Q: What does r2SCAN give for ScAgZn4 intermetallic in F-43m, cubic?
A: The mean Sc Bader volume is 11.9 Å³, the mean Ag Bader volume is 20.2 Å³ and the mean Zn Bader volume is 15.7 Å³.

Q: What does r2SCAN give for ScTiAu4Al2 intermetallic in P4/mmm, tetragonal?
A: The mean Sc Bader volume is 10.2 Å³, the mean Ti Bader volume is 10.0 Å³, the mean Au Bader volume is 24.4 Å³ and the mean Al Bader volume is 9.0 Å³.

Q: What does r²SCAN+rVV10 give for Ba6N3IBr2 in P-3m1, trigonal?
A: The mean Ba Bader volume is 27.8 Å³, the mean N Bader volume is 22.0 Å³, the mean I Bader volume is 45.6 Å³ and the mean Br Bader volume is 38.5 Å³.

Task: estimate the r2SCAN result for K2Zr(OH)6 in R-3, rhombohedral.
Answer: mean K Bader volume 19.1 Å³, mean Zr Bader volume 10.1 Å³, mean O Bader volume 16.8 Å³ and mean H Bader volume 1.8 Å³

Task: estimate the r2SCAN result for YAu3Si2 (yttrium gold silicide) in C2/m, monoclinic.
Answer: mean Y Bader volume 15.2 Å³, mean Au Bader volume 22.9 Å³ and mean Si Bader volume 14.7 Å³

Task: estimate the r2SCAN result for LaPd3Zn2 intermetallic in P6/mmm, hexagonal.
Answer: mean La Bader volume 22.2 Å³, mean Pd Bader volume 19.7 Å³ and mean Zn Bader volume 13.3 Å³

Task: estimate the r2SCAN result for Hf4Fe2In5 intermetallic in P2/m, monoclinic.
Answer: mean Hf Bader volume 16.0 Å³, mean Fe Bader volume 16.7 Å³ and mean In Bader volume 24.8 Å³

Q: What does r²SCAN+rVV10 give for SnSiS3 in P21/c, monoclinic?
A: The mean Sn Bader volume is 25.7 Å³, the mean Si Bader volume is 5.8 Å³ and the mean S Bader volume is 29.7 Å³.

Task: estimate the r²SCAN+rVV10 result for Na10Se4S in I4/m, tetragonal.
Answer: mean Na Bader volume 10.5 Å³, mean Se Bader volume 55.0 Å³ and mean S Bader volume 49.8 Å³

Task: estimate the r2SCAN result for Ag2SbS3 in Immm, orthorhombic.
Answer: mean Ag Bader volume 17.7 Å³, mean Sb Bader volume 18.4 Å³ and mean S Bader volume 21.9 Å³

Q: What does r2SCAN give for Sr6TiRu2O12 (strontium titanium ruthenium oxide) in C2/m, monoclinic?
A: The mean Sr Bader volume is 16.3 Å³, the mean Ti Bader volume is 6.7 Å³, the mean Ru Bader volume is 10.1 Å³ and the mean O Bader volume is 13.5 Å³.

Q: What does r2SCAN give for Ca2Pt2Au intermetallic in C2/c, monoclinic?
A: The mean Ca Bader volume is 13.4 Å³, the mean Pt Bader volume is 26.4 Å³ and the mean Au Bader volume is 26.7 Å³.